Computed values

## neutral Kr atom interacting with a neutral Te atom in vacuum, most stable electronic state found, plus sign indicates excess positive charge on the Te side
scalar-relativistic r2SCAN results
dipole at 3.5 Å internuclear separation: -0.45 D
dipole at 3.75 Å internuclear separation: -0.28 D

## gaseous MoMe6, name: hexamethylmolybdenum
ωB97M-V without VV10//ωB97X-D3(BJ) results
net dipole moment: 1.15 D

## gaseous SiH3CH2
ωB97X-D3(BJ) results
net dipole moment: 0.74 D

## gaseous Mo(CH2SiH2CH2SiH2Cl)Cl4
ωB97X-D3(BJ) results
net dipole moment: 1.30 D

## neutral Xe atom interacting with a neutral Hg atom in vacuum, most stable electronic state found, plus sign indicates excess positive charge on the Hg side
scalar-relativistic r2SCAN results
dipole at 1.5 Å internuclear separation: -3.96 D
dipole at 1.6 Å internuclear separation: -3.97 D
dipole at 1.8 Å internuclear separation: -3.91 D
dipole at 2 Å internuclear separation: -3.65 D
dipole at 2.2 Å internuclear separation: -3.20 D
dipole at 2.4 Å internuclear separation: -2.66 D

## gaseous [ZrH4]2
PBE0-D3(BJ) results
magnitude of the dipole moment: 5.37 D
HOMO eigenvalue: -7.63 eV
computed HOMO–LUMO gap: 4.44 eV
zero-point vibrational energy (ZPVE): 136.7 kJ mol⁻¹
entropy at 298 K and standard pressure: 333 J/(mol K)
harmonic frequency of the mode with the highest IR intensity: 1573 cm⁻¹

## gaseous [ZnMe(NMe2)]2
PBE0-D3(BJ) results
magnitude of the dipole moment: 0.55 D
HOMO eigenvalue: -6.13 eV
computed HOMO–LUMO gap: 5.69 eV
zero-point vibrational energy (ZPVE): 616.2 kJ mol⁻¹
entropy at 298 K and standard pressure: 570 J/(mol K)
harmonic frequency of the mode with the highest IR intensity: 2973 cm⁻¹

## neutral Se atom interacting with a neutral Sn atom in vacuum, most stable electronic state found, plus sign indicates excess positive charge on the Sn side
scalar-relativistic r2SCAN results
dipole at 0.3 Å internuclear separation: -1.43 D
dipole at 0.35 Å internuclear separation: -2.00 D
dipole at 0.4 Å internuclear separation: 3.70 D
dipole at 0.45 Å internuclear separation: -1.33 D
dipole at 0.5 Å internuclear separation: -3.72 D
dipole at 0.6 Å internuclear separation: -1.02 D

## gaseous Hf(OC6H5)(MeCp)2(CH3)
ωB97X-D3(BJ) results
net dipole moment: 2.33 D

## gaseous Hf(OSiH2OSiH2OSiH2(cyclo[CHCHCHCHCH]))(CH3)2Cp
ωB97X-D3(BJ) results
net dipole moment: 1.69 D

## gaseous SnF2Br2, name: dibromodifluorotin
ωB97M-V without VV10//ωB97X-D3(BJ) results
net dipole moment: 2.08 D

## gaseous SeOBr2, name: dibromooxoselenium
ωB97M-V without VV10//ωB97X-D3(BJ) results
net dipole moment: 2.27 D

## gaseous ScHEt2, name: diethylhydridoscandium
ωB97M-V without VV10//ωB97X-D3(BJ) results
net dipole moment: 2.40 D

## gaseous MoO2Cl2(C2H4)
PBE0-D3(BJ) results
magnitude of the dipole moment: 1.63 D
HOMO eigenvalue: -8.25 eV
computed HOMO–LUMO gap: 4.69 eV
zero-point vibrational energy (ZPVE): 162.2 kJ mol⁻¹
entropy at 298 K and standard pressure: 442 J/(mol K)
harmonic frequency of the mode with the highest IR intensity: 1032 cm⁻¹

## gaseous RuH(C2H5)CpI(CO)
ωB97X-D3(BJ) results
remark: a species has a lower, rearranged form
net dipole moment: 5.73 D

## gaseous AlCl3(NMe3)
PBE0-D3(BJ) results
magnitude of the dipole moment: 6.62 D
HOMO eigenvalue: -8.42 eV
computed HOMO–LUMO gap: 7.86 eV
zero-point vibrational energy (ZPVE): 339.6 kJ mol⁻¹
entropy at 298 K and standard pressure: 427 J/(mol K)
harmonic frequency of the mode with the highest IR intensity: 557 cm⁻¹